Calculated properties

## SiH4 on 2×1-reconstructed Si0.5Ge0.5(100) with both atoms of each dimer capped by one Cl, undissociated, 0.82 molecules/nm²
r2SCAN+rVV10 results
remark: one random arrangement of the alloy
nearest nonbonded approach of adsorbate Si to surface Cl: 3.62 Å
largest change in d(Si–H) from the free to the adsorbed molecule: 0.002 Å